TiHfZrTaSe<sub>8</sub> in P2/m was studied in r2SCAN+D3(BJ), where its E<sub>form</sub> equals -1.31 eV atom⁻¹. Within HISS, HgZn<sub>4</sub>S<sub>3</sub>Te<sub>2</sub> (0 1 0) in Cm (d<sub>slab</sub> = 6.1 Å) is found to have a calculated VBM–CBM gap of 2.93 eV. PdNb<sub>2</sub>TeSe<sub>5</sub> in Cm was studied in r2SCAN meta-GGA (remark: doubtful: it includes the strain energy of another functional's geometry), where its E<sub>form</sub> equals -0.76 eV atom⁻¹. A Bi dopant on a Hg site (next to 1 S and 3 Se) in Cd<sub>4</sub>Hg<sub>2</sub>S<sub>5</sub>Se in P3m1 (1-in-6 replacement) was studied in B3LYP (remark: doubtful: a hybrid seldom loses a moment, so this one has probably kept a false state from its start), where its calculated largest gap near E<sub>F</sub> equals 1.328 eV, its calculated energy gap between occupied and unoccupied states equals 0.000 eV, its total spin moment m<sub>s</sub> of the cell equals 0.006 μ_B and its largest single-site spin moment (m<sub>max</sub>) equals 0.002 μ_B. Within r2SCAN-L, a neutral vacancy on the Zr sublattice (site 1 of 3) in Zr<sub>5</sub>Ru in P4/mmm (Zr-rich limit, 24-atom supercell) (remark: doubtful: it includes the strain energy of another functional's geometry) is found to have a formation energy E<sub>f</sub> of 2.22 eV. Within r2SCAN meta-GGA, Hf<sub>5</sub>ZrFe<sub>8</sub>In<sub>2</sub> in C2/m is found to have an atomic volume of 15.0 Å³ per atom. Within GGA-PBEsol, a neutral Ti antisite on the Ni site (site 4 of 4) in Ti<sub>5</sub>Ni<sub>5</sub>Ge<sub>6</sub> in Pm (32-atom host supercell) is found to have a DOS near E<sub>F</sub> (about ±0.4 eV) of 0.737 states/eV per atom. Within HSE06 hybrid DFT, a neutral Ag vacancy in AgInGeSe4 in I-4 (35-atom cell, from the pure elements) (remark: doubtful: it includes the strain energy of another functional's geometry) is found to have a formation energy E<sub>f</sub> of 1.79 eV. Within N12-SX, the (110) surface of RaO in Fm-3m (10.0 Å film) is found to have a calculated minimum direct band gap of 1.899 eV. LaScIn (1 0 0) in P4/nmm (d<sub>slab</sub> = 9.4 Å) was studied in PBEsol+SOC (remark: doubtful: the cells may differ in a second way, such as a distortion that only some of them made, so their differences needn't come from the stated change), where its surface energy equals 1.07 J m⁻². Ta<sub>4</sub>Mn<sub>6</sub>NiAu in P-3m1 was studied in MACE-MPA-0 (machine-learned potential), where its G<sub>VRH</sub> equals 60.72 GPa, its polycrystalline Young's modulus (Hill) equals 166.9 GPa, its maximum zone-centre phonon frequency ω<sub>max</sub> of the modelled cell equals 291.3 cm-1, its E<sub>mix</sub> (ref. Ta<sub>2</sub>Mn<sub>3</sub>Au and Ta<sub>2</sub>Mn<sub>3</sub>Ni, both P63/mmc) equals 13.36 meV per atom, its Poisson's ratio (Hill) equals 0.375 and its isotropic aggregate V<sub>P</sub> equals 4.789 km/s. Neutral interstitial Li in LaYbO<sub>3</sub> in Pnma (relative to the pure elements, supercell of 40 atoms) was studied in GGA-PBEsol (remark: doubtful), where its formation energy E<sub>f</sub> equals -1.21 eV. Within GGA-PBEsol, YMnFeSi<sub>2</sub> (1 0 0) in I-4m2 (d<sub>slab</sub> = 7.7 Å) is found to have a surface energy of 2.33 J m⁻². Within HSE12s, a neutral Mg vacancy in Mg2LaPt2 in P4/mmm (30-atom cell) is found to have a DOS near E<sub>F</sub> (about ±0.4 eV) of 0.425 states/eV per atom. Within HSE06 hybrid DFT, In<sub>2</sub>Sn<sub>3</sub>S<sub>7</sub> in P2<sub>1</sub>/m is found to have a lattice parameter along the a axis of 11.48 angstrom, a cell length b of 3.785 angstrom and a length of lattice vector c of 13.24 angstrom. Within OFR2, a neutral vacancy on the Al sublattice (site 2 of 2) in In<sub>3</sub>Al<sub>3</sub>B<sub>2</sub>N<sub>8</sub> in Cmm2 (32-atom host supercell) is found to have a total spin moment m<sub>s</sub> of the cell of 3 μ_B and a largest single-site spin moment (m<sub>max</sub>) of 0.466 μ_B.